First-principles data

1. cubic Co3SbN (Fd-3m): PBEsol density 8.67 g/cm³, states at Fermi level 0.79 per eV per atom
2. rhombohedral Ba2Rh9Zn2In6 (R-3m), non-spin-polarized: r²SCAN density 9.21 g/cm³, cohesive energy 4.10 eV/atom, states at Fermi level 0.548 per eV per atom
3. orthorhombic Na3POS3 (Cmc2_1): PBE density 2.09 g/cm³, energy above competing phases -11 meV/atom, cohesive energy 3.61 eV/atom
4. orthorhombic CsI (Cmcm): PBE density 3.90 g/cm³, energy above competing phases 32 meV/atom, cohesive energy 2.55 eV/atom; vs experimental value: CsI (Pm-3m): density 4.51 g/cm³ (298 K, unactivated), cohesive energy 534 kJ/mol (heats of formation)
5. orthorhombic Ce2Si3 (Cmcm): PBE density 5.70 g/cm³, energy above competing phases -3 meV/atom, cohesive energy 5.15 eV/atom, states at Fermi level 1.65 per eV per atom
6. tetragonal UIr2BeSi (P4/nmm): r²SCAN density 13.85 g/cm³, energy above competing phases 48 meV/atom, cohesive energy 6.41 eV/atom, states at Fermi level 0.89 per eV per atom
7. KZr2N3 (I4/mmm): PBE density 4.58 g/cm³, energy above competing phases -100 meV/atom, cohesive energy 6.15 eV/atom
8. Zr2Mo3Fe (P63/mmc): r²SCAN density 8.34 g/cm³, energy above competing phases 61 meV/atom, cohesive energy 5.58 eV/atom, states at Fermi level 0.66 per eV per atom
9. rhombohedral CaHgO2 (R-3m): r2SCAN+rVV10 density 6.68 g/cm³, energy above competing phases -90 meV/atom, cohesive energy 4.12 eV/atom
10. monoclinic Li4Mo5O10 (C2/m): r2SCAN+U density 5.43 g/cm³, energy above competing phases 56 meV/atom
11. monoclinic Lu3O4F (Cc): r²SCAN density 9.36 g/cm³, cohesive energy 7.01 eV/atom
12. tetragonal Tl2HgSe4 (I-42d): r2SCAN+rVV10 density 6.92 g/cm³, energy above competing phases 113 meV/atom, cohesive energy 2.49 eV/atom
13. monoclinic BaSe2 (C2/c): r2SCAN+rVV10 density 4.96 g/cm³, energy above competing phases 11 meV/atom, cohesive energy 4.18 eV/atom; vs experimental value: density 4.94 g/cm³ (ThC2 type, X-ray diffraction)
14. NaFe2O4 (P-1): r2SCAN+U+rVV10 density 4.01 g/cm³, energy above competing phases 72 meV/atom
15. tetragonal FeTiTaO6 (P4_2nm): r2SCAN+U density 6.44 g/cm³, energy above competing phases 14 meV/atom
16. MnCoB (Ima2): r²SCAN density 7.47 g/cm³, cohesive energy 5.01 eV/atom, states at Fermi level 0.409 per eV per atom
17. monoclinic KCo2F6 (Cm): r2SCAN+U density 3.60 g/cm³, energy above competing phases 43 meV/atom
18. orthorhombic Sr2FeO2(BO3) (Pnma): r²SCAN density 4.94 g/cm³, energy above competing phases 57 meV/atom, cohesive energy 5.86 eV/atom
19. Hg (P6/mmm), no spin: PBE density 11.26 g/cm³, cohesive energy 0.18 eV/atom, states at Fermi level 0.14 per eV per atom; vs experimental value: Hg (rhombic): density 14.2 g/cm³; Hg (solid, R-3m): cohesive energy 65 kJ/mol, or 0.674 eV per atom (0 K)
20. TaCl4 (Immm): PBE density 3.39 g/cm³, energy above competing phases 17 meV/atom, cohesive energy 4.13 eV/atom; vs experimental value: TaCl4 (monoclinic, C2/m): density 4.35 g/cm³
21. orthorhombic Rb2CoO3 (Cmcm): r²SCAN density 3.88 g/cm³, energy above competing phases 26 meV/atom, cohesive energy 3.91 eV/atom
22. cubic MnRh2S4 (Fd-3m): r²SCAN density 5.15 g/cm³, cohesive energy 4.48 eV/atom
23. trigonal Ti2MnCo2Sb3 (P3m1): r²SCAN density 7.15 g/cm³, energy above competing phases 97 meV/atom, cohesive energy 4.17 eV/atom, states at Fermi level 0.24 per eV per atom
24. spinel-like LiCoO2: r²SCAN density 5.14 g/cm³, energy above competing phases -52 meV/atom, cohesive energy 4.75 eV/atom; vs experimental value: LiCoO2 (α-NaFeO2 type, R-3m): density 5.06 g/cm³ (theoretical density of the crystal)
25. rhombohedral Ba2TiReO6 (R-3m): r²SCAN density 7.31 g/cm³, cohesive energy 6.15 eV/atom, states at Fermi level 0.091 per eV per atom
26. monoclinic Cu2Mn3O8 (C2/m): PBE+U density 5.07 g/cm³, states at Fermi level 0.44 per eV per atom; vs experimental value: density 5.23 g/cm³ (monoclinic, single crystal, directly measured density, not X-ray)
27. orthorhombic NaBiCu2O4 (Imm2): r²SCAN density 6.97 g/cm³, cohesive energy 3.86 eV/atom
28. tetragonal SmNi2Ge2 (P4/nmm): PBE density 8.29 g/cm³, states at Fermi level 0.61 per eV per atom
29. hexagonal NbI2Br3 (P6_3/mmc): optB86b-vdW density 3.99 g/cm³, energy above competing phases 86 meV/atom
30. trigonal Na5(BF4)2F3 (P3): r²SCAN density 2.37 g/cm³, cohesive energy 4.52 eV/atom
31. monoclinic BaCrRuH6 (Cc): r²SCAN density 4.64 g/cm³, cohesive energy 3.17 eV/atom
32. Ba3V2S8 (R-3m): PBE density 3.18 g/cm³, cohesive energy 4.36 eV/atom